DFT results

* amorphous SiO2–Al2O3–Y2O3 (75.8 mol% SiO2, 13.7 mol% Al2O3, 10.6 mol% Y2O3): HSE06 (remark: a learned potential made the glass) computed band gap (tail states included) 5.890 eV
* amorphous Si85Ta15 oxynitride with 29% N: HSE06 (remark: a learned potential made the glass) computed band gap (tail states included) 3.830 eV